When Y3Si2 (space group Immm) is calculated with r²SCAN, the unscreened plasma energy of the conduction electrons is 2.51 eV, the smallest principal Drude plasma energy ħω_p is 1.88 eV, the first (lowest) plasmon energy is 14.21 eV, the absorptance averaged over the solar spectrum in the opaque limit is 50 %, the luminous transmittance of a 10 nm thick film is 30 % and the width of the photon-energy range with hyperbolic dispersion is 0.00 eV.
We ran r²SCAN on Sc$_{15}$Si$_{9}$C (space group P6$_{3}$mc, No. 186) and found that its volume is 19 Å³/atom.
When K$_{17}$Fe$_{5}$O$_{16}$ (space group Cm, No. 8) is calculated with r2SCAN+U, the volume is 18 Å³/atom.
When BaCr$_{4}$Sb$_{2}$O$_{12}$ (space group I4/m, No. 87) is calculated with r2SCAN+U, the spacing between the uppermost valence band and the next one of like spin is 0.00 eV.
We ran r2SCAN+rVV10 on Sr$_{6}$PdPt (space group Amm2, No. 38) and found that its reflectance at a wavelength of 450 nm is 41 %, its reflectance at a wavelength of 550 nm is 56 %, its reflectance at a wavelength of 633 nm is 63 % and its reflectance at a wavelength of 650 nm is 63 %.
When Cs$_{3}$AgCa$_{2}$F$_{9}$ (space group C2/m, No. 12) is calculated with r²SCAN, the μ_Ag is 0.59 μB.
We ran r2SCAN+rVV10 shifted to the HSE06 gap on LiAgTeCl$_{6}$ (space group P$\bar{3}$1c, No. 163) and found that its threshold energy for direct absorption of 1 per micrometer is 3.29 eV, its theoretical absorption edge offset above E$_{g}$ is 0.22 eV, its threshold energy for direct absorption of 10 per micrometer is 3.47 eV, its direct-transition absorption coefficient α(589 nm) is 0.00 per μm and its ideal PCE at 0.5 μm absorber thickness (direct transitions only) is 2.0 %.
We ran r²SCAN on Pd$_{2}$Pt$_{5}$Sn (space group Pbam, No. 55) and found that its reflectance at a wavelength of 450 nm is 61 %, its reflectance at a wavelength of 550 nm is 66 %, its reflectance at a wavelength of 633 nm is 69 % and its reflectance at a wavelength of 650 nm is 69 %.
We ran r2SCAN+U+rVV10 on Cs$_{2}$CrCl$_{4}$ (space group I4/mmm, No. 139) and found that its absolute value of the nuclear quadrupole coupling constant of chromium is 18.4 MHz and its highest Cr NQR frequency is 9.22 MHz.
We ran r²SCAN on MgAl$_{8}$ (space group I4/mmm, No. 139) and found that its ρ × λ (worst axis) is 6.94 ×10⁻¹⁶ Ω m².
When IrV$_{3}$Te$_{8}$ (space group C2/m, No. 12) is calculated with r2SCAN+rVV10, the first-neighbor distance r(V–Te) is 2.61 angstrom and the first-neighbor distance r(Ir–Te) is 2.66 angstrom.
We ran r²SCAN on SrPdZn (space group P$\bar{6}$m2, No. 187) and found that its orbital-resolved DOS at E$_{F}$ for Sr 4d (eV⁻¹ per Sr atom) is 0.41, its orbital-resolved DOS at E$_{F}$ for Pd 4d (eV⁻¹ per Pd atom) is 0.12 and its orbital-resolved DOS at E$_{F}$ for Zn 3d (eV⁻¹ per Zn atom) is 0.006.